Computed values

SrCu6Sn2 in P4/mmm by r²SCAN => permittivity at 633 nm (ε1) -9.3, permittivity at 633 nm (ε2) 17
SnGa<sub>3</sub>Ru<sub>4</sub> in P4/mmm by r²SCAN => permittivity at 633 nm (ε1) 6.5, permittivity at 633 nm (ε2) 7.5
Sn<sub>4</sub>AgSr in P2<sub>1</sub>/m by r²SCAN => permittivity at 633 nm (ε1) -19, permittivity at 633 nm (ε2) 21
HfNi2Si2 in I4/mmm by r²SCAN => permittivity at 633 nm (ε1) 4.7, permittivity at 633 nm (ε2) 13
Ag2Au3Sn2 in C2/m by r²SCAN => permittivity at 633 nm (ε1) -14, permittivity at 633 nm (ε2) 21
CoNi4Cu in P4/mmm by r²SCAN => permittivity at 633 nm (ε1) -12, permittivity at 633 nm (ε2) 21
WTaB<sub>3</sub> in Cmcm by r²SCAN => permittivity at 633 nm (ε1) -15, permittivity at 633 nm (ε2) 30
Hf4SbAsP2 in P-6m2 by r²SCAN => permittivity at 633 nm (ε1) 3.3, permittivity at 633 nm (ε2) 15